[DFT-r2SCAN] monoclinic CdZn7Hg2S4Se6 [No. 8]: effective mass of electrons = 0.12 m_0
[DFT-r2SCAN] rhombohedral Hg2NaRbBr6 [No. 148]: effective mass of electrons = 0.55 m_0
[DFT-PBEsol] orthorhombic Na2RbH3 [No. 71] (remark: doubtful): effective mass of electrons = 0.64 m_0
[DFT-r2SCAN] monoclinic BeCsCl3 [No. 12]: effective mass of electrons = 0.42 m_0
[DFT-PBEsol] trigonal AgLaCs2I6 [No. 164]: effective mass of electrons = 0.63 m_0
[r2SCAN+D3(BJ)] hexagonal GaNaSi [No. 194]: effective mass of electrons = 0.37 m_0
[DFT-r2SCAN] monoclinic Ge4Sn2STe5 [No. 8] (remark: doubtful): effective mass of electrons = 0.23 m_0
[DFT (LDA)] monoclinic AsSe2 [No. 5]: effective mass of electrons = 0.95 m_0
[DFT-r2SCAN] β-Y2NCl3: effective mass of electrons = 1.41 m_0
[DFT-r2SCAN] monoclinic PtSn2ZrSe8 [No. 5], isolated sheet, thickness 1 layer: effective mass of electrons = 0.53 m_0
[rVV10] trigonal InSbSSe2 [No. 156]: effective mass of electrons = 0.16 m_0
[DFT-r2SCAN] InAl3As3Sb [R3m]: effective mass of electrons = 0.10 m_0
[DFT-r2SCAN] monoclinic BiAs7Se12 [No. 6]: effective mass of electrons = 0.30 m_0
[rSCAN] monoclinic BaHCl2 [No. 10]: effective mass of electrons = 0.62 m_0
[DFT-PBEsol] monoclinic TaGaSrO5 [No. 15]: effective mass of electrons = 0.66 m_0
[vdW-DF2] monoclinic TiTl2Cl2Br4 [No. 12]: effective mass of electrons = 1.81 m_0